amorphous Al2O3 surface with OH at an areal density of 7.2 nm⁻², surface Al atom (bonded to 5 O, and to O of the adsorbate; 1.9 Å below the adsorbate-free surface's top heavy atom) beside intact adsorbed EtCOOH, coverage 0.90 per nm² by r²SCAN ΔSCF on r²SCAN+rVV10 geometries (remark: one small patch, and a learned potential made the glass; the surface is metastable, as it has a lower form; its calibration, in a metal, may not carry over) => Al 2p3/2 core-electron binding energy (CEBE) from the adsorbate-free substrate's vacuum level on a scale anchored to one measured line 79.88 eV